Relaxed structures from a DFT study of these cases:
- atomic P on the Si-terminated TaSi2(10-12) surface; 1.0 P atoms/nm²
- subsurface interstitial P under the Si-terminated TaSi2(10-12) surface; 1.0 P atoms/nm²
- inward diffusion of P at the Si-terminated TaSi2(10-12) surface; 1.0 P atoms/nm²
- outward diffusion of P at the Si-terminated TaSi2(10-12) surface; 1.0 P atoms/nm²
- the transition state for diffusion of P into the Si-terminated TaSi2(10-12) surface; 1.0 P atoms/nm²

They can include metastable forms, forms that only their symmetry keeps from distorting, and reference structures, such as a clean host or a free molecule. Many lattices were held, and may come from another functional. Learned potentials proposed many of the starting structures, and made any amorphous part.

A slab (1 P, 52 Si and 24 Ta atoms), relaxed in rev-vdW-DF2 with the first 24 atoms held:
77
Lattice="9.6002 0 0 0 10.607 0 0 0 23.9" pbc="T T F"
Si 1.147 6.573 5.538
Si 5.947 6.573 5.538
Si 3.547 10.157 5.5
Si 8.347 10.157 5.5
Si 2.4 2.47 5.988
Si 7.2 2.47 5.988
Si 3.654 5.536 6.361
Si 8.454 5.536 6.361
Ta 1.2 9.047 6.38
Ta 6 9.047 6.38
Ta 0 1.433 6.81
Ta 4.8 1.433 6.81
Ta 1.2 4.425 7.24
Ta 6 4.425 7.24
Si 3.654 7.937 7.259
Si 8.454 7.937 7.259
Si 2.4 0.395 7.632
Si 7.2 0.395 7.632
Si 3.547 3.315 8.12
Si 8.347 3.315 8.12
Si 1.147 6.899 8.082
Si 5.947 6.899 8.082
Si 0 9.819 8.569
Si 4.8 9.819 8.569
Si 1.253 2.264 8.929
Si 6.049 2.26 8.936
Ta 3.587 5.784 8.976
Ta 8.386 5.786 8.972
Ta 2.391 8.772 9.408
Ta 7.188 8.77 9.409
Ta 3.592 1.159 9.844
Ta 8.395 1.163 9.83
Si 1.241 4.67 9.825
Si 6.04 4.667 9.827
Si 4.784 7.753 10.205
Si 9.592 7.751 10.212
Si 1.137 0.053 10.717
Si 5.93 0.051 10.723
Si 3.55 3.649 10.7
Si 8.348 3.65 10.689
Si 7.185 6.567 11.143
Si 2.379 6.57 11.15
Ta 1.202 2.538 11.543
Ta 6.001 2.532 11.567
Si 3.642 9.625 11.569
Si 8.443 9.636 11.553
Ta 0.002 5.561 11.969
Ta 4.803 5.569 11.969
Si 8.465 1.435 12.429
Ta 1.166 8.522 12.409
Ta 5.981 8.511 12.383
Si 3.656 1.422 12.465
Si 2.387 4.527 12.777
Si 7.18 4.523 12.776
Si 1.159 0.366 13.317
Si 3.526 7.421 13.265
Si 8.324 7.413 13.262
Si 5.954 0.342 13.376
Si 0.012 3.317 13.784
Si 4.788 3.283 13.798
Ta 8.367 9.865 14.13
Ta 3.57 9.872 14.188
Si 1.182 6.415 14.299
Si 5.977 6.427 14.296
Ta 2.377 2.311 14.535
Ta 7.206 2.342 14.484
Ta 8.389 5.249 14.913
Ta 3.59 5.257 14.914
Si 1.182 8.81 15.039
Si 5.997 8.851 15.014
Si 9.59 1.309 15.28
Si 5.018 1.338 15.46
Si 1.162 4.361 15.723
Si 5.973 4.379 15.716
Si 3.788 7.683 15.686
Si 8.64 7.673 15.674
P 3.13 0.672 16.346

A slab (1 P, 52 Si and 24 Ta atoms), relaxed in rev-vdW-DF2 with the first 24 atoms held:
77
Lattice="9.6002 0 0 0 10.607 0 0 0 23.9" pbc="T T F"
Si 1.147 6.573 5.538
Si 5.947 6.573 5.538
Si 3.547 10.157 5.5
Si 8.347 10.157 5.5
Si 2.4 2.47 5.988
Si 7.2 2.47 5.988
Si 3.654 5.536 6.361
Si 8.454 5.536 6.361
Ta 1.2 9.047 6.38
Ta 6 9.047 6.38
Ta 0 1.433 6.81
Ta 4.8 1.433 6.81
Ta 1.2 4.425 7.24
Ta 6 4.425 7.24
Si 3.654 7.937 7.259
Si 8.454 7.937 7.259
Si 2.4 0.395 7.632
Si 7.2 0.395 7.632
Si 3.547 3.315 8.12
Si 8.347 3.315 8.12
Si 1.147 6.899 8.082
Si 5.947 6.899 8.082
Si 0 9.819 8.569
Si 4.8 9.819 8.569
Si 1.253 2.264 8.938
Si 6.053 2.265 8.932
Ta 3.582 5.788 8.981
Ta 8.388 5.789 8.978
Ta 2.389 8.769 9.412
Ta 7.188 8.766 9.401
Ta 3.593 1.164 9.826
Ta 8.399 1.165 9.825
Si 1.238 4.667 9.834
Si 6.051 4.673 9.827
Si 4.788 7.751 10.214
Si 9.588 7.753 10.221
Si 1.136 0.047 10.733
Si 5.934 0.056 10.719
Si 3.548 3.649 10.688
Si 8.349 3.657 10.697
Si 2.375 6.57 11.157
Si 7.194 6.578 11.167
Si 3.652 9.64 11.542
Si 8.438 9.641 11.522
Ta 1.218 2.527 11.572
Ta 6.01 2.545 11.552
Ta 0.004 5.56 12.005
Ta 4.801 5.554 11.965
Si 3.666 1.434 12.428
Si 8.462 1.43 12.429
Ta 1.163 8.523 12.427
Ta 5.97 8.52 12.402
Si 2.392 4.513 12.792
Si 7.179 4.517 12.797
Si 5.99 0.367 13.33
Si 3.527 7.403 13.265
Si 8.353 7.423 13.316
Si 1.159 0.348 13.4
Si 0.01 3.312 13.793
Si 4.8 3.258 13.82
Ta 3.621 9.868 14.11
Ta 8.366 9.871 14.081
Si 1.193 6.375 14.334
Si 5.971 6.374 14.251
Ta 2.405 2.298 14.502
Ta 7.206 2.32 14.497
Ta 3.608 5.232 14.919
Ta 8.384 5.256 14.935
Si 5.948 8.792 15.037
Si 1.434 8.711 15.07
Si 4.899 1.252 15.35
Si 9.57 1.253 15.415
Si 1.168 4.315 15.744
Si 5.967 4.338 15.726
Si 3.8 7.667 15.699
Si 8.117 7.764 15.783
P 9.495 9.558 16.461

A slab (1 P, 52 Si and 24 Ta atoms), relaxed in rev-vdW-DF2 with the first 24 atoms held:
77
Lattice="9.6002 0 0 0 10.607 0 0 0 23.9" pbc="T T F"
Si 1.147 6.573 5.538
Si 5.947 6.573 5.538
Si 3.547 10.157 5.5
Si 8.347 10.157 5.5
Si 2.4 2.47 5.988
Si 7.2 2.47 5.988
Si 3.654 5.536 6.361
Si 8.454 5.536 6.361
Ta 1.2 9.047 6.38
Ta 6 9.047 6.38
Ta 0 1.433 6.81
Ta 4.8 1.433 6.81
Ta 1.2 4.425 7.24
Ta 6 4.425 7.24
Si 3.654 7.937 7.259
Si 8.454 7.937 7.259
Si 2.4 0.395 7.632
Si 7.2 0.395 7.632
Si 3.547 3.315 8.12
Si 8.347 3.315 8.12
Si 1.147 6.899 8.082
Si 5.947 6.899 8.082
Si 0 9.819 8.569
Si 4.8 9.819 8.569
Si 1.255 2.267 8.934
Si 6.053 2.263 8.928
Ta 3.584 5.789 8.977
Ta 8.391 5.787 8.976
Ta 2.388 8.768 9.415
Ta 7.191 8.768 9.412
Ta 3.597 1.165 9.825
Ta 8.395 1.16 9.825
Si 1.244 4.674 9.83
Si 6.047 4.67 9.825
Si 9.593 7.748 10.23
Si 4.783 7.753 10.215
Si 1.131 0.051 10.73
Si 5.941 0.057 10.726
Si 3.551 3.652 10.69
Si 8.352 3.65 10.688
Si 2.385 6.578 11.163
Si 7.184 6.562 11.152
Ta 6.004 2.54 11.542
Si 3.65 9.637 11.543
Si 8.449 9.646 11.547
Ta 1.21 2.533 11.567
Ta 0 5.556 11.985
Ta 4.792 5.559 11.981
Si 3.653 1.429 12.431
Si 8.463 1.436 12.423
Ta 1.184 8.526 12.431
Ta 5.976 8.508 12.399
Si 2.383 4.513 12.784
Si 7.184 4.518 12.786
Si 3.52 7.418 13.316
Si 8.331 7.416 13.258
Si 5.95 0.342 13.357
Si 1.16 0.359 13.358
Si 4.808 3.271 13.791
Si 9.597 3.271 13.813
Ta 3.572 9.864 14.142
Ta 8.338 9.877 14.121
Si 6.016 6.376 14.234
Si 1.206 6.37 14.298
Ta 2.391 2.323 14.493
Ta 7.198 2.302 14.482
Ta 3.613 5.23 14.91
Ta 8.397 5.24 14.926
Si 0.887 8.722 15.084
Si 5.931 8.771 15.053
Si 4.86 1.296 15.344
Si 0.039 1.275 15.354
Si 1.161 4.329 15.737
Si 5.976 4.34 15.716
Si 8.191 7.682 15.688
Si 3.854 7.637 15.824
P 2.502 9.365 16.452

A slab (1 P, 52 Si and 24 Ta atoms), relaxed in rev-vdW-DF2 with the first 24 atoms held:
77
Lattice="9.6002 0 0 0 10.607 0 0 0 23.9" pbc="T T F"
Si 1.147 6.573 5.538
Si 5.947 6.573 5.538
Si 3.547 10.157 5.5
Si 8.347 10.157 5.5
Si 2.4 2.47 5.988
Si 7.2 2.47 5.988
Si 3.654 5.536 6.361
Si 8.454 5.536 6.361
Ta 1.2 9.047 6.38
Ta 6 9.047 6.38
Ta 0 1.433 6.81
Ta 4.8 1.433 6.81
Ta 1.2 4.425 7.24
Ta 6 4.425 7.24
Si 3.654 7.937 7.259
Si 8.454 7.937 7.259
Si 2.4 0.395 7.632
Si 7.2 0.395 7.632
Si 3.547 3.315 8.12
Si 8.347 3.315 8.12
Si 1.147 6.899 8.082
Si 5.947 6.899 8.082
Si 0 9.819 8.569
Si 4.8 9.819 8.569
Si 1.259 2.258 8.921
Si 6.058 2.265 8.915
Ta 3.588 5.792 8.982
Ta 8.382 5.787 8.988
Ta 2.393 8.769 9.422
Ta 7.189 8.768 9.411
Ta 8.397 1.15 9.819
Ta 3.59 1.163 9.844
Si 1.256 4.663 9.821
Si 6.018 4.675 9.822
Si 4.786 7.76 10.222
Si 9.594 7.766 10.212
Si 1.136 0.04 10.742
Si 5.92 0.021 10.727
Si 8.384 3.63 10.676
Si 3.552 3.665 10.711
Si 2.392 6.577 11.165
Si 7.174 6.593 11.161
Ta 1.236 2.518 11.536
Ta 5.978 2.489 11.515
Si 3.643 9.635 11.583
Si 8.449 9.609 11.564
Ta 0.007 5.605 11.918
Ta 4.8 5.588 12.015
Si 8.401 1.402 12.365
Ta 1.159 8.498 12.449
Ta 5.971 8.508 12.442
Si 3.676 1.452 12.46
Si 7.03 4.471 12.604
Si 2.351 4.529 12.812
Si 3.501 7.415 13.326
Si 1.217 0.328 13.415
Si 5.976 0.382 13.353
Si 8.328 7.448 13.386
Si 4.838 3.341 13.841
Si 0.143 2.749 13.859
P 8.707 4.645 14.012
Ta 8.387 9.92 14.134
Ta 3.606 9.884 14.179
Ta 7.234 2.372 14.463
Si 1.191 6.476 14.452
Si 5.971 6.457 14.482
Ta 2.463 2.31 14.583
Ta 3.551 5.246 14.972
Si 1.214 8.925 15.076
Si 5.986 8.915 15.077
Si 4.92 1.3 15.373
Si 0.149 1.117 15.587
Si 3.858 7.684 15.74
Si 8.539 7.99 15.83
Si 1.167 4.344 15.915
Si 5.95 4.398 15.9
Ta 8.32 5.547 16.074

A slab (1 P, 52 Si and 24 Ta atoms), relaxed in rev-vdW-DF2 with the first 24 atoms held:
77
Lattice="9.6002 0 0 0 10.607 0 0 0 23.9" pbc="T T F"
Si 1.147 6.573 5.538
Si 5.947 6.573 5.538
Si 3.547 10.157 5.5
Si 8.347 10.157 5.5
Si 2.4 2.47 5.988
Si 7.2 2.47 5.988
Si 3.654 5.536 6.361
Si 8.454 5.536 6.361
Ta 1.2 9.047 6.38
Ta 6 9.047 6.38
Ta 0 1.433 6.81
Ta 4.8 1.433 6.81
Ta 1.2 4.425 7.24
Ta 6 4.425 7.24
Si 3.654 7.937 7.259
Si 8.454 7.937 7.259
Si 2.4 0.395 7.632
Si 7.2 0.395 7.632
Si 3.547 3.315 8.12
Si 8.347 3.315 8.12
Si 1.147 6.899 8.082
Si 5.947 6.899 8.082
Si 0 9.819 8.569
Si 4.8 9.819 8.569
Si 1.255 2.269 8.94
Si 6.047 2.258 8.936
Ta 3.587 5.786 8.976
Ta 8.389 5.787 8.972
Ta 2.388 8.773 9.406
Ta 7.192 8.769 9.411
Ta 3.6 1.165 9.833
Ta 8.392 1.162 9.83
Si 1.244 4.677 9.823
Si 6.043 4.669 9.826
Si 4.789 7.752 10.209
Si 9.597 7.753 10.226
Si 5.938 0.05 10.735
Si 1.142 0.07 10.707
Si 3.549 3.649 10.693
Si 8.337 3.649 10.691
Si 2.371 6.587 11.141
Si 7.197 6.572 11.147
Si 3.661 9.628 11.537
Ta 6.006 2.53 11.57
Ta 1.176 2.572 11.583
Si 8.444 9.632 11.555
Ta 0 5.546 11.965
Ta 4.804 5.565 11.968
Si 3.666 1.418 12.443
Si 8.438 1.407 12.425
Ta 1.184 8.54 12.442
Ta 5.989 8.508 12.385
Si 7.158 4.521 12.767
Si 2.41 4.553 12.762
Si 1.161 0.381 13.26
Si 3.524 7.404 13.267
Si 8.348 7.414 13.288
Si 5.934 0.347 13.429
Si 4.794 3.262 13.831
P 9.595 3.276 13.858
Ta 3.564 9.854 14.111
Ta 8.381 9.876 14.133
Si 1.209 6.429 14.271
Si 5.996 6.42 14.281
Ta 2.348 2.345 14.448
Ta 7.217 2.315 14.507
Ta 8.431 5.232 14.864
Ta 3.61 5.263 14.914
Si 6.031 8.856 15.025
Si 1.215 8.977 15.147
Si 0.126 1.191 15.339
Si 4.727 1.306 15.449
Si 1.198 4.4 15.726
Si 6 4.379 15.71
Si 8.872 7.644 15.706
Si 3.892 7.694 15.669
Si 2.532 0.406 16.409

A slab (1 P, 52 Si and 24 Ta atoms), relaxed in rev-vdW-DF2 with the first 24 atoms held:
77
Lattice="9.6002 0 0 0 10.607 0 0 0 23.9" pbc="T T F"
Si 1.147 6.573 5.538
Si 5.947 6.573 5.538
Si 3.547 10.157 5.5
Si 8.347 10.157 5.5
Si 2.4 2.47 5.988
Si 7.2 2.47 5.988
Si 3.654 5.536 6.361
Si 8.454 5.536 6.361
Ta 1.2 9.047 6.38
Ta 6 9.047 6.38
Ta 0 1.433 6.81
Ta 4.8 1.433 6.81
Ta 1.2 4.425 7.24
Ta 6 4.425 7.24
Si 3.654 7.937 7.259
Si 8.454 7.937 7.259
Si 2.4 0.395 7.632
Si 7.2 0.395 7.632
Si 3.547 3.315 8.12
Si 8.347 3.315 8.12
Si 1.147 6.899 8.082
Si 5.947 6.899 8.082
Si 0 9.819 8.569
Si 4.8 9.819 8.569
Si 1.252 2.266 8.937
Si 6.049 2.264 8.931
Ta 3.589 5.786 8.982
Ta 8.389 5.787 8.978
Ta 2.387 8.773 9.409
Ta 7.189 8.77 9.41
Ta 3.596 1.165 9.83
Ta 8.389 1.165 9.829
Si 1.24 4.677 9.816
Si 6.052 4.675 9.829
Si 4.791 7.753 10.209
Si 9.591 7.756 10.226
Si 1.136 0.068 10.716
Si 5.936 0.055 10.726
Si 3.56 3.649 10.667
Si 8.356 3.656 10.704
Si 2.372 6.596 11.134
Si 7.191 6.562 11.16
Si 3.653 9.629 11.544
Si 8.438 9.644 11.548
Ta 6.008 2.542 11.558
Ta 1.223 2.575 11.581
Ta 0.027 5.559 11.98
Ta 4.781 5.553 11.973
Si 3.681 1.408 12.431
Si 8.447 1.439 12.423
Ta 1.164 8.533 12.439
Ta 5.985 8.508 12.39
P 2.385 4.536 12.745
Si 7.182 4.515 12.794
Si 3.521 7.428 13.247
Si 1.15 0.372 13.281
Si 8.334 7.402 13.285
Si 5.954 0.343 13.38
Si 4.814 3.243 13.824
Si 9.57 3.277 13.839
Ta 3.544 9.875 14.138
Ta 8.359 9.855 14.121
Si 5.971 6.431 14.289
Ta 2.388 2.309 14.442
Si 1.175 6.473 14.374
Ta 7.197 2.293 14.51
Ta 3.578 5.241 14.84
Ta 8.403 5.264 14.923
Si 5.979 8.869 15.034
Si 1.17 8.917 15.128
Si 0.045 1.227 15.313
Si 4.829 1.287 15.394
Si 1.174 4.365 15.709
Si 5.966 4.377 15.697
Si 3.814 7.669 15.656
Si 8.695 7.684 15.717
Si 2.128 0.262 16.382

A slab (1 P, 52 Si and 24 Ta atoms), relaxed in rev-vdW-DF2 with the first 24 atoms held:
77
Lattice="9.6002 0 0 0 10.607 0 0 0 23.9" pbc="T T F"
Si 1.147 6.573 5.538
Si 5.947 6.573 5.538
Si 3.547 10.157 5.5
Si 8.347 10.157 5.5
Si 2.4 2.47 5.988
Si 7.2 2.47 5.988
Si 3.654 5.536 6.361
Si 8.454 5.536 6.361
Ta 1.2 9.047 6.38
Ta 6 9.047 6.38
Ta 0 1.433 6.81
Ta 4.8 1.433 6.81
Ta 1.2 4.425 7.24
Ta 6 4.425 7.24
Si 3.654 7.937 7.259
Si 8.454 7.937 7.259
Si 2.4 0.395 7.632
Si 7.2 0.395 7.632
Si 3.547 3.315 8.12
Si 8.347 3.315 8.12
Si 1.147 6.899 8.082
Si 5.947 6.899 8.082
Si 0 9.819 8.569
Si 4.8 9.819 8.569
Si 1.255 2.264 8.93
Si 6.052 2.263 8.937
Ta 3.594 5.786 8.978
Ta 8.389 5.785 8.979
Ta 2.389 8.774 9.412
Ta 7.189 8.77 9.418
Ta 3.592 1.16 9.829
Ta 8.391 1.159 9.83
Si 1.247 4.665 9.823
Si 6.046 4.67 9.828
Si 4.79 7.756 10.216
Si 9.591 7.756 10.214
Si 1.136 0.067 10.713
Si 5.937 0.063 10.725
Si 3.555 3.647 10.684
Si 8.337 3.643 10.692
Si 2.378 6.574 11.135
Si 7.178 6.57 11.149
Ta 1.206 2.547 11.569
Ta 6.001 2.547 11.573
Si 3.655 9.642 11.558
Si 8.448 9.64 11.561
Ta 9.586 5.541 11.966
Ta 4.802 5.563 11.968
Si 3.67 1.442 12.434
Si 8.456 1.431 12.428
Ta 1.195 8.541 12.398
Ta 5.974 8.508 12.418
Si 2.413 4.513 12.772
Si 7.179 4.523 12.815
Si 8.345 7.424 13.248
Si 1.184 0.37 13.338
Si 5.975 0.365 13.333
Si 3.528 7.416 13.273
Si 9.589 3.266 13.783
Si 4.79 3.284 13.85
Si 1.264 6.446 14.017
Ta 3.573 9.868 14.14
Ta 8.391 9.855 14.159
Si 5.984 6.419 14.29
Ta 2.388 2.296 14.534
Ta 7.194 2.314 14.493
Ta 3.541 5.277 14.952
Ta 8.452 5.251 14.951
Si 1.184 8.91 15.058
Si 5.998 8.96 15.066
Si 0.056 1.219 15.353
Si 4.877 1.237 15.36
Si 5.986 4.369 15.731
Si 4.03 7.694 15.686
Si 8.305 7.69 15.681
P 1.164 4.138 15.751
Si 1.19 6.572 16.38

A slab (1 P, 52 Si and 24 Ta atoms), relaxed in rev-vdW-DF2 with the first 24 atoms held:
77
Lattice="9.6002 0 0 0 10.607 0 0 0 23.9" pbc="T T F"
Si 1.147 6.573 5.538
Si 5.947 6.573 5.538
Si 3.547 10.157 5.5
Si 8.347 10.157 5.5
Si 2.4 2.47 5.988
Si 7.2 2.47 5.988
Si 3.654 5.536 6.361
Si 8.454 5.536 6.361
Ta 1.2 9.047 6.38
Ta 6 9.047 6.38
Ta 0 1.433 6.81
Ta 4.8 1.433 6.81
Ta 1.2 4.425 7.24
Ta 6 4.425 7.24
Si 3.654 7.937 7.259
Si 8.454 7.937 7.259
Si 2.4 0.395 7.632
Si 7.2 0.395 7.632
Si 3.547 3.315 8.12
Si 8.347 3.315 8.12
Si 1.147 6.899 8.082
Si 5.947 6.899 8.082
Si 0 9.819 8.569
Si 4.8 9.819 8.569
Si 1.252 2.264 8.938
Si 6.054 2.262 8.931
Ta 3.591 5.787 8.977
Ta 8.394 5.786 8.976
Ta 2.389 8.77 9.416
Ta 7.19 8.773 9.412
Ta 3.595 1.16 9.829
Ta 8.392 1.158 9.832
Si 1.245 4.674 9.828
Si 6.049 4.667 9.822
Si 4.794 7.757 10.216
Si 9.586 7.757 10.22
Si 1.141 0.068 10.719
Si 5.938 0.063 10.717
Si 3.535 3.645 10.684
Si 8.353 3.65 10.692
Si 2.378 6.57 11.146
Si 7.182 6.579 11.129
Ta 1.201 2.55 11.577
Ta 6.003 2.546 11.563
Si 3.65 9.645 11.557
Si 8.453 9.648 11.564
Ta 4.79 5.545 11.953
Ta 9.596 5.568 11.982
Si 3.662 1.44 12.434
Si 8.471 1.443 12.436
Ta 1.183 8.515 12.409
Ta 5.99 8.532 12.411
Si 2.385 4.526 12.8
Si 7.199 4.488 12.807
Si 3.559 7.43 13.233
Si 1.178 0.373 13.317
Si 5.981 0.375 13.335
Si 8.322 7.421 13.277
Si 4.789 3.29 13.791
Si 9.592 3.288 13.855
Si 6.063 6.415 14.04
Si 1.216 6.411 14.245
Ta 8.376 9.848 14.16
Ta 3.594 9.867 14.153
Ta 2.393 2.316 14.498
Ta 7.196 2.285 14.523
Ta 3.611 5.267 14.942
Ta 8.39 5.317 14.935
Si 1.166 8.934 15.034
Si 5.952 8.949 15.075
Si 4.858 1.263 15.349
Si 0.086 1.218 15.358
Si 1.183 4.378 15.729
Si 3.496 7.708 15.658
P 8.851 7.702 15.66
Si 5.955 4.192 15.781
Si 5.857 6.583 16.406

A slab (1 P, 52 Si and 24 Ta atoms), relaxed in rev-vdW-DF2 with the first 24 atoms held:
77
Lattice="9.6002 0 0 0 10.607 0 0 0 23.9" pbc="T T F"
Si 1.147 6.573 5.538
Si 5.947 6.573 5.538
Si 3.547 10.157 5.5
Si 8.347 10.157 5.5
Si 2.4 2.47 5.988
Si 7.2 2.47 5.988
Si 3.654 5.536 6.361
Si 8.454 5.536 6.361
Ta 1.2 9.047 6.38
Ta 6 9.047 6.38
Ta 0 1.433 6.81
Ta 4.8 1.433 6.81
Ta 1.2 4.425 7.24
Ta 6 4.425 7.24
Si 3.654 7.937 7.259
Si 8.454 7.937 7.259
Si 2.4 0.395 7.632
Si 7.2 0.395 7.632
Si 3.547 3.315 8.12
Si 8.347 3.315 8.12
Si 1.147 6.899 8.082
Si 5.947 6.899 8.082
Si 0 9.819 8.569
Si 4.8 9.819 8.569
Si 1.257 2.264 8.927
Si 6.055 2.263 8.936
Ta 3.593 5.786 8.978
Ta 8.388 5.79 8.978
Ta 2.387 8.774 9.413
Ta 7.191 8.768 9.418
Ta 3.592 1.157 9.829
Ta 8.395 1.161 9.832
Si 1.239 4.669 9.823
Si 6.045 4.672 9.827
Si 4.79 7.76 10.214
Si 9.594 7.761 10.224
Si 1.137 0.059 10.715
Si 5.94 0.063 10.723
Si 3.558 3.643 10.676
Si 8.339 3.651 10.69
Si 2.381 6.575 11.122
Si 7.173 6.574 11.144
Ta 1.202 2.545 11.558
Ta 6.004 2.549 11.57
Si 3.65 9.644 11.557
Si 8.447 9.643 11.561
Ta 4.794 5.564 11.97
Ta 9.594 5.556 11.99
Si 3.679 1.442 12.43
Si 8.46 1.442 12.435
Ta 1.187 8.513 12.434
Ta 5.972 8.514 12.414
Si 2.428 4.464 12.78
Si 7.175 4.523 12.804
Si 8.311 7.438 13.244
Si 1.176 0.388 13.307
Si 5.974 0.375 13.327
Si 3.542 7.433 13.263
Si 4.796 3.294 13.845
Si 9.591 3.289 13.787
P 1.29 6.408 13.974
Ta 3.562 9.872 14.144
Ta 8.398 9.865 14.158
Si 5.974 6.432 14.289
Ta 2.398 2.288 14.522
Ta 7.194 2.321 14.497
Ta 3.55 5.298 14.937
Ta 8.425 5.271 14.935
Si 5.986 8.98 15.062
Si 1.17 9.071 15.119
Si 0.06 1.257 15.347
Si 4.878 1.262 15.362
Si 5.975 4.383 15.722
Si 4.026 7.703 15.683
Si 8.247 7.713 15.68
Si 1.114 4.102 15.841
Si 1.149 6.568 16.232

A slab (1 P, 52 Si and 24 Ta atoms), relaxed in rev-vdW-DF2 with the first 24 atoms held:
77
Lattice="9.6002 0 0 0 10.607 0 0 0 23.9" pbc="T T F"
Si 1.147 6.573 5.538
Si 5.947 6.573 5.538
Si 3.547 10.157 5.5
Si 8.347 10.157 5.5
Si 2.4 2.47 5.988
Si 7.2 2.47 5.988
Si 3.654 5.536 6.361
Si 8.454 5.536 6.361
Ta 1.2 9.047 6.38
Ta 6 9.047 6.38
Ta 0 1.433 6.81
Ta 4.8 1.433 6.81
Ta 1.2 4.425 7.24
Ta 6 4.425 7.24
Si 3.654 7.937 7.259
Si 8.454 7.937 7.259
Si 2.4 0.395 7.632
Si 7.2 0.395 7.632
Si 3.547 3.315 8.12
Si 8.347 3.315 8.12
Si 1.147 6.899 8.082
Si 5.947 6.899 8.082
Si 0 9.819 8.569
Si 4.8 9.819 8.569
Si 1.258 2.267 8.928
Si 6.063 2.279 8.914
Ta 3.59 5.795 8.986
Ta 8.38 5.791 8.975
Ta 2.389 8.76 9.438
Ta 7.194 8.76 9.399
Ta 3.596 1.16 9.807
Ta 8.408 1.164 9.792
Si 1.247 4.676 9.85
Si 6.04 4.71 9.823
Si 0.035 7.682 10.236
Si 4.814 7.75 10.251
Si 5.935 0.07 10.657
Si 3.55 3.652 10.687
Si 8.357 3.699 10.659
Si 1.139 0.05 10.802
Si 2.406 6.564 11.196
Si 7.211 6.581 11.207
Ta 5.992 2.559 11.521
Si 8.527 9.562 11.452
Ta 1.206 2.549 11.553
Si 3.641 9.63 11.554
Ta 4.828 5.531 12.005
Ta 0.011 5.573 12.047
Si 8.446 1.658 12.276
Si 3.518 1.437 12.383
Ta 6.013 8.567 12.435
Ta 1.186 8.482 12.495
Si 2.415 4.496 12.809
Si 7.213 4.505 12.791
Si 5.633 0.539 13.171
Si 3.591 7.366 13.326
Si 8.396 7.503 13.513
P 7.724 10.36 13.458
Si 4.842 3.221 13.815
Si 1.202 0.1 13.922
Si 0.08 3.158 13.854
Ta 3.679 9.806 14.128
Si 1.245 6.3 14.345
Si 6.054 6.365 14.341
Ta 7.233 2.175 14.459
Ta 2.472 2.272 14.53
Ta 8.45 5.092 14.93
Ta 3.656 5.17 14.944
Si 6.006 8.783 15.205
Si 1.488 8.587 15.268
Si 4.921 1.222 15.415
Ta 8.76 9.687 15.424
Si 0.161 1.428 15.695
Si 6.025 4.24 15.719
Si 1.247 4.232 15.776
Si 3.868 7.614 15.764
Si 8.643 7.281 16.058

A slab (1 P, 52 Si and 24 Ta atoms), relaxed in rev-vdW-DF2 with the first 24 atoms held:
77
Lattice="9.6002 0 0 0 10.607 0 0 0 23.9" pbc="T T F"
Si 1.147 6.573 5.538
Si 5.947 6.573 5.538
Si 3.547 10.157 5.5
Si 8.347 10.157 5.5
Si 2.4 2.47 5.988
Si 7.2 2.47 5.988
Si 3.654 5.536 6.361
Si 8.454 5.536 6.361
Ta 1.2 9.047 6.38
Ta 6 9.047 6.38
Ta 0 1.433 6.81
Ta 4.8 1.433 6.81
Ta 1.2 4.425 7.24
Ta 6 4.425 7.24
Si 3.654 7.937 7.259
Si 8.454 7.937 7.259
Si 2.4 0.395 7.632
Si 7.2 0.395 7.632
Si 3.547 3.315 8.12
Si 8.347 3.315 8.12
Si 1.147 6.899 8.082
Si 5.947 6.899 8.082
Si 0 9.819 8.569
Si 4.8 9.819 8.569
Si 1.267 2.278 8.904
Si 6.06 2.274 8.932
Ta 3.59 5.797 8.982
Ta 8.384 5.781 8.983
Ta 2.4 8.759 9.413
Ta 7.2 8.765 9.412
Ta 3.606 1.167 9.804
Si 1.24 4.705 9.813
Si 6.04 4.685 9.829
Ta 8.393 1.15 9.876
Si 4.807 7.749 10.243
Si 9.597 7.76 10.219
Si 1.145 0.06 10.615
Si 5.965 0.051 10.698
Si 8.33 3.645 10.7
Si 3.56 3.666 10.665
Si 2.398 6.584 11.175
Si 7.173 6.573 11.17
Ta 1.167 2.576 11.509
Si 3.657 9.645 11.519
Ta 6.007 2.531 11.569
Si 8.417 9.552 11.673
Ta 4.803 5.558 12.009
Ta 9.593 5.575 11.97
Si 3.616 1.517 12.37
Ta 1.201 8.509 12.433
Ta 5.979 8.536 12.469
Si 8.534 1.335 12.55
Si 2.39 4.503 12.765
Si 7.189 4.503 12.814
Si 1.359 0.444 12.962
Si 5.71 0.455 13.203
Si 8.366 7.526 13.262
Si 3.541 7.393 13.358
Si 9.557 3.339 13.704
Si 4.81 3.227 13.831
Ta 3.459 9.901 14.083
Si 1.194 6.351 14.233
Si 6.037 6.403 14.294
Ta 2.354 2.283 14.484
Ta 7.176 2.164 14.604
P 7.187 10.082 14.718
Ta 9.541 10.423 14.824
Ta 3.604 5.161 14.917
Ta 8.431 5.294 14.921
Si 5.521 8.683 15.186
Si 1.563 8.54 15.316
Si 4.705 1.285 15.389
Si 5.997 4.337 15.727
Si 8.926 7.765 15.694
Si 1.213 4.306 15.772
Si 0.026 2.144 15.886
Si 3.604 7.494 15.952
